| crystal | symmetry | system | theory | result | lab value |
|---|---|---|---|---|---|
| Ta6W5Nb | Immm | -0.5% biaxial strain in the (001) plane | PBEsol | DOS near E_F (about ±0.4 eV) 0.838 states/eV per atom; total energy per atom referenced to zero strain 0.868 meV/atom; ⟨σ_∥⟩ (tension positive) -1.652 GPa | - |
| MgPdPtGe2 | I-4m2 | - | HSE12 | volume 18.0 Å^3/atom | - |
| Cd₄Se₃Te | Cm | (100) in-plane biaxial strain of +2.4%, no out-of-plane cell relaxation | r2SCAN | mean distance to the closest neighbouring atom 2.720 angstrom; minimum distance from Se to its nearest neighbors 2.693 angstrom; longest Se bond length in the first coordination shell 2.743 angstrom | - |
| ZnSe | R3m | +1% isotropic strain within the (0001) plane | HSE06 | calculated VBM–CBM gap 2.28 eV | unstrained ZnSe (phase not stated): band gap = 2.83 eV (10 K) |